Relaxed structures from a DFT study of interstitial O at the threading edge (a-type) dislocation in AlN (P63mc)

They can include metastable forms and reference structures, such as a clean host or a free molecule. Learned potentials proposed many of the starting structures, and made any amorphous part.

The defect in the dipole's cell (Al340N340O, charge +1, net moment 1 μB), relaxed in r2SCAN:
681
Lattice="26.4386 0 -0.0002 1.6211 26.9622 -0.0001 0 0 9.9566" pbc="T T T"
Al 18.079 19.36 0.002
Al 15.083 19.536 0.002
Al 19.971 21.999 0
Al 16.864 22.152 0.006
Al 18.74 24.68 0.006
Al 15.436 24.862 0.001
N 21.078 21.232 1.408
N 8.989 9.062 1.819
N 22.209 16.186 1.839
N 25.075 16.412 1.847
O 20.863 18.797 1.787
N 23.483 19.03 1.814
N 22.171 0.147 1.905
N 18.899 0.186 1.913
N 25.477 0.256 1.899
N 2.363 0.425 1.896
N 15.575 0.374 1.909
N 5.682 0.597 1.899
N 12.257 0.574 1.907
N 8.97 0.67 1.903
N 20.555 2.817 1.9
N 23.79 2.825 1.897
N 0.627 2.931 1.896
N 17.31 2.902 1.904
N 3.944 3.101 1.897
N 14.006 3.084 1.904
N 7.303 3.308 1.902
N 10.653 3.304 1.904
N 19 5.518 1.895
N 22.178 5.475 1.892
N 25.366 5.515 1.891
N 2.154 5.641 1.895
N 15.794 5.642 1.901
N 5.45 5.859 1.904
N 12.51 5.865 1.908
N 8.988 6.25 1.932
N 20.658 8.185 1.883
N 23.722 8.176 1.881
N 17.617 8.289 1.886
N 26.777 8.267 1.879
N 3.339 8.456 1.876
N 14.632 8.477 1.883
N 6.217 8.745 1.854
N 11.763 8.759 1.857
N 22.197 10.873 1.872
N 25.184 10.926 1.869
N 19.217 10.956 1.878
N 1.691 11.114 1.871
N 16.281 11.153 1.881
N 4.596 11.365 1.867
N 13.381 11.389 1.874
N 7.491 11.618 1.854
N 10.486 11.625 1.857
N 20.726 13.599 1.866
N 23.682 13.572 1.856
N 17.817 13.825 1.881
N 26.596 13.773 1.864
N 3.065 14.018 1.867
N 14.911 14.056 1.882
N 5.993 14.232 1.866
N 11.983 14.248 1.873
N 8.988 14.31 1.867
N 19.33 16.459 1.878
N 1.533 16.678 1.863
N 16.44 16.729 1.89
N 4.478 16.874 1.869
N 13.494 16.902 1.883
N 7.476 16.98 1.873
N 10.496 16.989 1.877
N 26.342 19.326 1.85
N 18.08 19.376 1.894
N 2.873 19.508 1.87
N 5.91 19.628 1.877
N 15.084 19.552 1.893
N 8.979 19.678 1.882
N 12.046 19.651 1.887
N 24.192 21.842 1.873
N 20.003 21.98 1.943
N 16.869 22.136 1.911
N 27.424 22.056 1.883
N 4.192 22.214 1.885
N 7.377 22.312 1.888
N 10.545 22.333 1.893
N 13.704 22.274 1.9
N 22.136 24.4 1.926
N 25.523 24.541 1.901
N 18.759 24.626 1.924
N 2.419 24.725 1.893
N 15.446 24.834 1.911
N 5.707 24.883 1.894
N 8.958 24.972 1.897
N 12.191 24.957 1.902
Al 25.019 18.188 2.434
Al 22.816 20.691 2.412
Al 18.92 2.01 2.482
Al 22.174 1.965 2.478
Al 25.45 2.056 2.477
Al 2.319 2.217 2.476
Al 15.621 2.182 2.482
Al 5.652 2.399 2.477
Al 12.293 2.384 2.481
Al 8.975 2.486 2.479
Al 20.58 4.621 2.479
Al 23.78 4.627 2.477
Al 0.567 4.724 2.477
Al 17.371 4.707 2.481
Al 3.841 4.888 2.48
Al 14.11 4.88 2.483
Al 7.198 5.098 2.501
Al 10.755 5.1 2.5
Al 19.104 7.316 2.482
Al 22.188 7.272 2.479
Al 25.279 7.31 2.478
Al 1.91 7.431 2.48
Al 16.052 7.438 2.485
Al 4.909 7.624 2.482
Al 13.066 7.632 2.486
Al 7.736 7.931 2.49
Al 10.247 7.938 2.492
Al 20.685 9.973 2.479
Al 23.706 9.964 2.475
Al 17.691 10.083 2.482
Al 26.713 10.058 2.474
Al 3.228 10.253 2.473
Al 14.749 10.277 2.48
Al 6.128 10.52 2.47
Al 11.852 10.533 2.474
Al 8.989 10.76 2.47
Al 22.199 12.645 2.472
Al 19.215 12.734 2.48
Al 25.191 12.703 2.469
Al 1.685 12.907 2.468
Al 16.294 12.947 2.481
Al 4.593 13.152 2.469
Al 13.386 13.175 2.478
Al 7.508 13.367 2.474
Al 10.47 13.374 2.477
Al 23.701 15.323 2.463
Al 20.708 15.35 2.477
Al 17.81 15.604 2.487
Al 26.604 15.559 2.46
Al 3.066 15.809 2.466
Al 14.909 15.845 2.484
Al 6.003 16.005 2.472
Al 11.969 16.02 2.481
Al 8.986 16.078 2.476
Al 22.223 17.885 2.467
Al 19.367 18.205 2.499
Al 1.452 18.469 2.461
Al 16.505 18.516 2.489
Al 4.426 18.657 2.469
Al 13.529 18.684 2.484
Al 7.455 18.759 2.474
Al 10.501 18.768 2.479
Al 18.322 21.124 2.505
Al 25.907 21.078 2.451
Al 2.645 21.282 2.463
Al 15.227 21.334 2.487
Al 5.812 21.41 2.469
Al 12.101 21.436 2.481
Al 8.963 21.462 2.475
Al 23.91 23.625 2.468
Al 20.391 23.779 2.53
Al 27.252 23.835 2.466
Al 17.032 23.928 2.493
Al 4.104 23.998 2.47
Al 7.35 24.101 2.474
Al 10.565 24.125 2.478
Al 13.779 24.066 2.484
Al 22.158 26.266 2.481
Al 25.475 26.343 2.476
Al 18.813 26.449 2.484
Al 2.362 26.514 2.474
Al 15.492 26.637 2.484
Al 5.676 26.677 2.474
Al 8.957 26.772 2.476
Al 12.211 26.76 2.48
N 7.706 7.84 4.342
N 10.279 7.844 4.343
N 8.992 10.73 4.327
N 7.518 13.348 4.349
N 23.706 15.312 4.337
N 26.623 15.532 4.344
N 22.198 17.879 4.303
N 25.046 18.144 4.301
N 22.649 20.599 4.327
N 18.918 2.026 4.394
N 22.172 1.98 4.39
N 25.448 2.077 4.386
N 2.319 2.244 4.386
N 15.62 2.206 4.393
N 5.657 2.426 4.391
N 12.292 2.406 4.396
N 8.976 2.507 4.394
N 20.581 4.631 4.383
N 23.778 4.639 4.381
N 0.563 4.741 4.381
N 17.375 4.72 4.387
N 3.836 4.91 4.385
N 14.116 4.899 4.39
N 7.217 5.131 4.394
N 10.744 5.129 4.396
N 19.109 7.314 4.374
N 22.187 7.273 4.372
N 25.274 7.311 4.369
N 1.896 7.424 4.367
N 16.067 7.428 4.373
N 4.879 7.599 4.361
N 13.1 7.606 4.366
N 20.682 9.967 4.367
N 23.706 9.958 4.363
N 26.717 10.046 4.361
N 17.686 10.071 4.37
N 3.234 10.232 4.36
N 14.748 10.259 4.37
N 6.134 10.491 4.351
N 11.851 10.505 4.355
N 22.195 12.64 4.357
N 19.203 12.726 4.366
N 25.201 12.689 4.352
N 1.702 12.884 4.356
N 16.289 12.938 4.373
N 4.61 13.13 4.356
N 13.377 13.156 4.366
N 10.465 13.355 4.352
N 20.695 15.349 4.355
N 17.826 15.625 4.378
N 3.081 15.789 4.356
N 14.909 15.832 4.374
N 6.014 15.991 4.357
N 11.967 16.007 4.366
N 8.99 16.067 4.36
N 19.463 18.313 4.365
N 1.455 18.452 4.351
N 16.536 18.515 4.382
N 4.427 18.65 4.362
N 13.54 18.678 4.379
N 7.458 18.756 4.367
N 10.506 18.764 4.372
N 25.839 21.069 4.381
N 18.419 21.162 4.396
N 2.621 21.288 4.377
N 15.259 21.336 4.395
N 5.806 21.418 4.376
N 12.113 21.44 4.385
N 8.966 21.469 4.379
N 23.862 23.629 4.395
N 20.379 23.741 4.422
N 17.047 23.941 4.41
N 27.234 23.852 4.383
N 4.098 24.018 4.382
N 7.351 24.118 4.383
N 10.57 24.138 4.387
N 13.789 24.078 4.396
N 22.146 26.274 4.402
N 25.465 26.359 4.393
N 2.359 26.54 4.386
N 18.812 26.476 4.397
N 5.678 26.703 4.387
N 15.494 26.658 4.399
N 8.961 26.793 4.389
N 12.214 26.778 4.393
Al 5.437 5.868 4.939
Al 12.521 5.875 4.942
Al 8.984 6.308 4.861
Al 8.99 9.003 4.941
Al 25.1 16.376 4.944
Al 23.543 18.964 4.912
Al 18.897 0.229 4.975
Al 22.178 0.179 4.969
Al 25.481 0.284 4.965
Al 15.563 0.42 4.976
Al 2.366 0.455 4.964
Al 5.683 0.622 4.964
Al 12.25 0.603 4.97
Al 8.967 0.692 4.965
Al 20.558 2.842 4.968
Al 17.308 2.933 4.968
Al 23.795 2.85 4.964
Al 0.629 2.958 4.962
Al 3.943 3.129 4.96
Al 14.002 3.116 4.965
Al 7.302 3.336 4.955
Al 10.649 3.333 4.957
Al 19.005 5.531 4.964
Al 22.18 5.488 4.963
Al 25.364 5.529 4.96
Al 2.145 5.654 4.956
Al 15.803 5.655 4.96
Al 20.659 8.184 4.966
Al 23.723 8.176 4.963
Al 17.62 8.283 4.968
Al 26.776 8.262 4.962
Al 3.334 8.441 4.962
Al 14.639 8.462 4.967
Al 6.221 8.71 4.954
Al 11.758 8.722 4.957
Al 19.21 10.944 4.969
Al 22.197 10.865 4.965
Al 25.193 10.914 4.962
Al 1.704 11.093 4.959
Al 16.274 11.136 4.969
Al 4.61 11.341 4.958
Al 13.368 11.364 4.966
Al 7.503 11.588 4.958
Al 10.474 11.595 4.961
Al 20.72 13.587 4.97
Al 23.691 13.557 4.961
Al 26.617 13.747 4.954
Al 17.812 13.816 4.973
Al 3.085 13.993 4.956
Al 14.894 14.03 4.971
Al 6.009 14.21 4.96
Al 11.968 14.225 4.967
Al 8.988 14.293 4.962
Al 22.215 16.176 4.96
Al 19.36 16.482 4.983
Al 1.55 16.652 4.953
Al 16.432 16.706 4.979
Al 4.489 16.857 4.96
Al 13.484 16.881 4.975
Al 7.479 16.969 4.964
Al 10.491 16.976 4.968
Al 21.03 19.082 5.02
Al 26.338 19.292 4.951
Al 18.081 19.364 5.004
Al 2.869 19.496 4.96
Al 15.085 19.536 4.986
Al 5.908 19.624 4.964
Al 12.044 19.644 4.975
Al 8.977 19.675 4.968
Al 24.073 21.808 4.954
Al 27.396 22.061 4.96
Al 4.184 22.225 4.963
Al 16.855 22.157 5.005
Al 7.374 22.322 4.966
Al 10.543 22.342 4.971
Al 13.702 22.282 4.981
Al 22.16 24.455 4.988
Al 25.52 24.555 4.967
Al 2.417 24.749 4.964
Al 18.721 24.711 5.005
Al 5.707 24.905 4.965
Al 15.432 24.865 4.983
Al 8.957 24.99 4.967
Al 12.186 24.976 4.972
Al 19.9 22.087 5.111
N 6.217 8.744 6.832
N 11.764 8.76 6.835
N 8.99 9.062 6.797
N 25.184 10.925 6.847
N 1.693 11.11 6.849
N 4.597 11.364 6.845
N 7.492 11.618 6.833
N 10.487 11.625 6.835
N 20.729 13.616 6.846
N 23.683 13.575 6.835
N 26.603 13.762 6.84
N 3.068 14.016 6.846
N 5.995 14.232 6.844
N 8.99 14.31 6.845
N 22.219 16.203 6.814
N 25.101 16.385 6.822
N 1.542 16.673 6.843
N 4.482 16.874 6.847
N 23.599 18.955 6.766
N 26.374 19.313 6.832
N 2.886 19.508 6.846
N 22.167 0.146 6.885
N 18.897 0.194 6.891
N 25.472 0.249 6.878
N 2.361 0.423 6.875
N 15.572 0.385 6.889
N 5.681 0.596 6.877
N 12.257 0.576 6.885
N 8.97 0.67 6.882
N 20.556 2.82 6.878
N 23.79 2.825 6.876
N 0.625 2.929 6.875
N 17.309 2.906 6.882
N 3.943 3.1 6.876
N 14.005 3.088 6.882
N 7.303 3.307 6.88
N 10.652 3.305 6.883
N 19 5.52 6.874
N 22.178 5.476 6.87
N 25.365 5.515 6.87
N 2.154 5.639 6.874
N 15.794 5.645 6.88
N 5.45 5.858 6.882
N 12.51 5.867 6.886
N 8.987 6.25 6.911
N 20.658 8.188 6.862
N 23.722 8.177 6.859
N 17.617 8.293 6.864
N 26.777 8.266 6.858
N 3.339 8.454 6.854
N 14.634 8.48 6.861
N 22.197 10.878 6.85
N 19.218 10.964 6.856
N 16.286 11.162 6.861
N 13.382 11.39 6.852
N 17.83 13.853 6.863
N 14.913 14.058 6.859
N 11.985 14.248 6.851
N 19.371 16.543 6.868
N 16.445 16.736 6.866
N 13.497 16.901 6.862
N 7.479 16.98 6.851
N 10.498 16.989 6.855
N 21.023 19.209 6.863
N 18.072 19.396 6.875
N 15.088 19.549 6.874
N 5.915 19.629 6.854
N 8.981 19.678 6.86
N 12.048 19.65 6.866
N 24.079 21.788 6.862
N 20.001 21.985 6.894
N 27.404 22.048 6.861
N 16.87 22.136 6.896
N 4.188 22.213 6.864
N 7.377 22.312 6.867
N 10.546 22.333 6.872
N 13.708 22.272 6.88
N 22.133 24.411 6.905
N 25.505 24.517 6.882
N 2.413 24.719 6.872
N 18.74 24.665 6.906
N 15.443 24.837 6.89
N 5.706 24.882 6.872
N 8.958 24.972 6.875
N 12.191 24.957 6.881
Al 6.129 10.519 7.449
Al 8.99 10.76 7.449
Al 25.192 12.702 7.446
Al 1.689 12.901 7.446
Al 4.596 13.15 7.448
Al 23.707 15.329 7.44
Al 26.62 15.542 7.439
Al 3.073 15.807 7.445
Al 22.236 17.918 7.429
Al 25.075 18.148 7.425
Al 1.475 18.465 7.441
Al 4.434 18.657 7.447
Al 22.742 20.486 7.413
Al 25.877 21.053 7.42
Al 2.638 21.28 7.438
Al 5.811 21.41 7.447
Al 23.868 23.596 7.447
Al 27.243 23.826 7.446
Al 4.101 23.997 7.448
Al 18.921 2.013 7.46
Al 22.173 1.964 7.457
Al 25.447 2.051 7.455
Al 2.317 2.215 7.455
Al 15.62 2.187 7.462
Al 5.652 2.399 7.455
Al 12.293 2.385 7.46
Al 8.975 2.486 7.457
Al 20.58 4.623 7.458
Al 23.779 4.626 7.456
Al 0.566 4.723 7.456
Al 17.371 4.71 7.46
Al 3.84 4.888 7.458
Al 14.109 4.883 7.462
Al 7.198 5.097 7.479
Al 10.754 5.101 7.479
Al 19.104 7.318 7.46
Al 22.188 7.273 7.457
Al 25.279 7.31 7.456
Al 1.91 7.43 7.458
Al 16.052 7.441 7.463
Al 4.909 7.623 7.461
Al 13.066 7.634 7.464
Al 7.737 7.93 7.468
Al 10.248 7.939 7.47
Al 20.685 9.977 7.457
Al 23.706 9.965 7.453
Al 17.693 10.088 7.46
Al 26.713 10.058 7.452
Al 3.229 10.25 7.451
Al 14.752 10.281 7.458
Al 11.854 10.534 7.453
Al 19.22 12.746 7.459
Al 22.199 12.652 7.45
Al 16.304 12.961 7.459
Al 13.389 13.177 7.457
Al 7.509 13.367 7.452
Al 10.471 13.374 7.455
Al 20.718 15.377 7.455
Al 17.841 15.651 7.46
Al 14.918 15.847 7.462
Al 6.007 16.004 7.451
Al 11.972 16.02 7.459
Al 8.988 16.078 7.455
Al 19.486 18.357 7.464
Al 16.527 18.523 7.468
Al 13.534 18.683 7.462
Al 7.458 18.759 7.452
Al 10.504 18.767 7.457
Al 18.417 21.164 7.455
Al 15.241 21.332 7.465
Al 12.104 21.435 7.459
Al 8.964 21.462 7.453
Al 20.372 23.698 7.462
Al 17.038 23.929 7.468
Al 7.35 24.101 7.452
Al 10.565 24.124 7.457
Al 13.781 24.065 7.462
Al 22.15 26.259 7.461
Al 25.466 26.33 7.452
Al 2.359 26.51 7.452
Al 18.813 26.457 7.47
Al 15.492 26.639 7.463
Al 5.675 26.676 7.452
Al 8.957 26.772 7.454
Al 12.212 26.759 7.458
N 25.274 7.31 9.348
N 1.896 7.423 9.345
N 4.879 7.598 9.339
N 13.1 7.606 9.344
N 7.706 7.84 9.32
N 10.279 7.844 9.321
N 20.681 9.967 9.345
N 23.707 9.957 9.341
N 26.718 10.045 9.339
N 17.686 10.071 9.348
N 3.235 10.232 9.339
N 14.748 10.259 9.347
N 6.134 10.491 9.329
N 11.851 10.505 9.334
N 8.992 10.73 9.306
N 22.196 12.639 9.335
N 19.204 12.726 9.343
N 25.202 12.687 9.33
N 1.704 12.882 9.335
N 16.29 12.939 9.349
N 4.611 13.13 9.335
N 13.377 13.156 9.345
N 7.519 13.347 9.327
N 10.466 13.355 9.331
N 20.698 15.349 9.331
N 23.708 15.31 9.315
N 26.628 15.526 9.326
N 17.828 15.629 9.348
N 3.083 15.788 9.335
N 6.015 15.99 9.336
N 11.967 16.007 9.344
N 8.99 16.067 9.339
N 22.209 17.877 9.294
N 25.066 18.131 9.303
N 1.466 18.45 9.332
N 4.431 18.649 9.341
N 7.459 18.756 9.346
N 22.759 20.548 9.295
N 25.868 21.069 9.343
N 18.918 2.023 9.373
N 22.171 1.978 9.368
N 25.448 2.076 9.364
N 2.319 2.245 9.364
N 15.621 2.202 9.373
N 5.657 2.426 9.369
N 12.292 2.405 9.375
N 8.977 2.507 9.372
N 20.58 4.631 9.362
N 23.778 4.638 9.359
N 0.563 4.741 9.359
N 17.375 4.718 9.365
N 3.836 4.91 9.363
N 14.116 4.897 9.369
N 7.217 5.131 9.372
N 10.744 5.128 9.374
N 19.109 7.314 9.352
N 22.187 7.272 9.35
N 16.067 7.428 9.351
N 14.91 15.831 9.353
N 19.47 18.329 9.353
N 16.531 18.511 9.365
N 13.538 18.677 9.357
N 10.506 18.764 9.351
N 18.41 21.154 9.388
N 2.629 21.288 9.352
N 15.258 21.335 9.376
N 5.808 21.418 9.354
N 12.113 21.44 9.364
N 8.967 21.469 9.357
N 23.865 23.622 9.374
N 20.385 23.71 9.396
N 17.049 23.939 9.39
N 27.238 23.853 9.362
N 4.1 24.019 9.36
N 7.352 24.118 9.361
N 10.571 24.138 9.366
N 13.79 24.078 9.374
N 22.145 26.266 9.385
N 25.465 26.358 9.368
N 2.36 26.541 9.364
N 18.817 26.464 9.387
N 5.679 26.703 9.365
N 15.495 26.656 9.378
N 8.961 26.793 9.367
N 12.215 26.778 9.371
Al 8.984 6.308 9.839
Al 22.177 0.176 9.943
Al 25.481 0.284 9.941
Al 2.366 0.456 9.942
Al 5.683 0.623 9.942
Al 12.251 0.602 9.948
Al 8.967 0.692 9.943
Al 20.558 2.841 9.945
Al 23.795 2.849 9.942
Al 17.308 2.93 9.946
Al 0.629 2.958 9.94
Al 3.943 3.129 9.938
Al 14.003 3.114 9.944
Al 7.303 3.336 9.934
Al 10.65 3.332 9.936
Al 19.005 5.53 9.942
Al 22.18 5.488 9.941
Al 25.364 5.529 9.938
Al 2.145 5.654 9.934
Al 15.803 5.655 9.938
Al 5.437 5.868 9.918
Al 12.522 5.875 9.92
Al 20.659 8.183 9.944
Al 23.723 8.175 9.941
Al 17.62 8.282 9.946
Al 26.776 8.261 9.94
Al 3.334 8.441 9.94
Al 14.639 8.462 9.945
Al 6.221 8.71 9.932
Al 11.758 8.722 9.935
Al 8.99 9.003 9.919
Al 19.21 10.944 9.947
Al 22.197 10.864 9.943
Al 25.193 10.913 9.94
Al 1.704 11.092 9.938
Al 16.274 11.136 9.946
Al 4.61 11.341 9.937
Al 13.368 11.363 9.944
Al 7.503 11.588 9.937
Al 10.474 11.595 9.939
Al 20.72 13.587 9.945
Al 23.691 13.556 9.937
Al 26.618 13.743 9.934
Al 17.812 13.818 9.945
Al 3.086 13.993 9.935
Al 14.895 14.029 9.949
Al 6.009 14.21 9.938
Al 11.968 14.225 9.945
Al 8.988 14.292 9.94
Al 22.216 16.176 9.936
Al 25.103 16.367 9.926
Al 19.362 16.49 9.941
Al 1.552 16.651 9.931
Al 4.49 16.857 9.939
Al 7.48 16.968 9.942
Al 10.491 16.976 9.946
Al 23.557 18.953 9.891
Al 26.351 19.298 9.923
Al 2.874 19.497 9.94
Al 5.91 19.624 9.943
Al 8.977 19.675 9.947
Al 24.115 21.794 9.899
Al 27.407 22.062 9.933
Al 4.187 22.226 9.94
Al 7.375 22.322 9.944
Al 10.543 22.342 9.949
Al 25.522 24.555 9.94
Al 2.419 24.751 9.941
Al 5.708 24.906 9.943
Al 8.957 24.991 9.945
Al 12.186 24.976 9.95
Al 18.899 0.223 9.952
Al 15.566 0.412 9.952
Al 16.433 16.703 9.955
Al 13.484 16.881 9.952
Al 21.045 19.13 9.955
Al 12.043 19.644 9.952
Al 13.703 22.282 9.955
Al 22.157 24.438 9.95
